At the SevenNet-0 (machine-learned potential) level, aluminum substituting for silicon (3-fold site) in Cu4Sc3Si4 [C2/m] (1-in-12 replacement) shows an energy of substitution of 0.9 eV.
At the PET-MAD-S 1.6 (machine-learned potential) level, scandium substituting for zirconium in W4NbZr [F-43m] (1-in-4 replacement) shows an energy of substitution of 0.3 eV.
At the r2SCAN meta-GGA level, Ni substituting for Mn in NaMnSi2O6 [C2/c] (1 in 4) shows an energy of substitution of 2.4 eV.
At the DFT (PBEsol) level, ruthenium substituting for titanium in L12 Pd3Ti [Pm-3m] (1-in-8 replacement) shows an energy of substitution of 3.6 eV.
At the SOGGA level, lithium substituting for gold in AuRu2Y3 [P4/mmm] (1-in-4 replacement) (remark: doubtful: it includes the strain energy of another functional's geometry) shows an energy of substitution of 1.4 eV.
At the DFT (PBEsol) level, cadmium substituting for indium (site 5 of 6) in In6Au5Sb4 [P1] (1-in-12 replacement) shows an energy of substitution of 0.0 eV.
According to HSE06 hybrid DFT, lanthanum substituting for calcium in Al4Ca [I4/mmm] (1-in-9 replacement) has an energy of substitution of -1.0 eV.
According to HSE06 hybrid DFT, magnesium substituting for gold in Au3FrSe2 [P-3m1] (1-in-18 replacement) has an energy of substitution of 0.4 eV.
At the DFT-LDA level, S substituting for Sb (site 2 of 4) in CdGa4Sb4Se [Cm] (1 in 12) (remark: doubtful: it includes the strain energy of another functional's geometry) shows an energy of substitution of -0.1 eV.
At the vdW-DF2 level, hydrogen substituting for oxygen in delafossite silver aluminate [R-3m] (1-in-14 replacement) (remark: doubtful: it includes the strain energy of another functional's geometry) shows an energy of substitution of 4.6 eV.
According to r2SCAN meta-GGA, lead substituting for platinum in damiaoite (In2Pt) (1-in-8 replacement) has an energy of substitution of 2.1 eV.
At the vdW-DF2 level, Lu substituting for Y in YCu3Al2 [Cmcm] (1 in 4) (remark: doubtful: it includes the strain energy of another functional's geometry) shows an energy of substitution of 0.4 eV.
At the r2SCAN+SOC level, antimony substituting for tellurium (site 3 of 3) in Sr2GeTe4 [Ama2] (1-in-16 replacement) (remark: doubtful: it includes the strain energy of another functional's geometry) shows an energy of substitution of 1.8 eV.
According to DFT (PBEsol), As substituting for Te (site 1 of 2) in Cd2Hg2SeTe3 [Pmm2] (1 in 12) has an energy of substitution of 1.0 eV.
According to r2SCAN meta-GGA, antimony substituting for phosphorus (site 3 of 3) in Al4NP3 [R3m] (1-in-12 replacement) has an energy of substitution of 2.2 eV.
According to r2SCAN meta-GGA, sodium substituting for copper (site 2 of 2) in kesterite CZTSe [I-4] (1-in-10 replacement) has an energy of substitution of -1.3 eV.
At the HSE06 hybrid DFT level, mercury substituting for cadmium (next to 3 S and 1 Se) in Cd3Mg3S2Se4 [P3m1] (1-in-12 replacement) (remark: doubtful: it includes the strain energy of another functional's geometry) shows an energy of substitution of 1.1 eV.
According to TM, molybdenum substituting for niobium in Sn4NbTi [I4/mcm] (1-in-4 replacement) (remark: doubtful: it includes the strain energy of another functional's geometry) has an energy of substitution of 0.1 eV.
At the SevenNet-0 (machine-learned potential) level, europium substituting for gadolinium in gadolinium niobate [C2/c] (1-in-4 replacement) shows an energy of substitution of 1.9 eV.
At the DFT (PBEsol) level, iron substituting for niobium in NbCs2Br2I4 [I4/mmm] (1-in-4 replacement) shows an energy of substitution of 1.4 eV.
According to HSE06 hybrid DFT, tin substituting for gallium (site 2 of 2) in Al2Ga3B3P8 [P222] (1-in-6 replacement) has an energy of substitution of 2.2 eV.
At the LAK level, Si substituting for Te in tetradymite-type Sb2SeTe2 [R-3m] (1 in 14) (remark: doubtful: it includes the strain energy of another functional's geometry) shows an energy of substitution of 2.2 eV.
According to HSE06 hybrid DFT, hafnium substituting for barium (site 1 of 3) in hexagonal perovskite Ta4Ba5O15 (1-in-5 replacement) has an energy of substitution of 4.0 eV.
According to r2SCAN+rVV10, strontium substituting for barium (10-fold site) in V3Ba2O9 [P21] (1-in-4 replacement) (remark: doubtful: it includes the strain energy of another functional's geometry) has an energy of substitution of 0.1 eV.
At the WC level, gold substituting for magnesium in magnesium peroxide [Pa-3] (1-in-16 replacement) (remark: doubtful: it includes the strain energy of another functional's geometry) shows an energy of substitution of 7.6 eV.
At the optPBE-vdW level, O substituting for Cl (site 2 of 2) in Cu2SnCl6 [R3] (1 in 24) shows an energy of substitution of 0.7 eV.
According to r2SCAN meta-GGA, Zn substituting for Al in Ru2CoCu4Al [R3m] (1 in 4) has an energy of substitution of 1.1 eV.
At the PET-OMat-S (machine-learned potential) level, copper substituting for nickel in awaruite (FeNi3) (1-in-24 replacement) shows an energy of substitution of 0.4 eV.
According to SevenNet-l3i5 (machine-learned potential), copper substituting for manganese in Pd6MnCr [P4/mmm] (1-in-4 replacement) has an energy of substitution of 0.6 eV.
At the MACE-MPA-0 (machine-learned potential) level, platinum substituting for iron in Fe4ScP2 [P42/mnm] (1-in-16 replacement) shows an energy of substitution of 0.1 eV.
According to PET-OMat-S (machine-learned potential), hafnium substituting for yttrium in GaRh2YSi [P4/nmm] (1-in-8 replacement) has an energy of substitution of 1.0 eV.
According to HSE06 hybrid DFT, lead substituting for titanium in Ta2TiZrN4 [Pmm2] (1-in-4 replacement) has an energy of substitution of 7.6 eV.